First-principles data

O-site vacancy in a low-density amorphous InGaZnO$_{4}$ model (4.75 g/cm³), sample mean | DD-PBE0 (remark: a learned potential made the glass; not checked against measurements) | long-range migration barrier from the lowest-energy site, charge state +2: 1.69 eV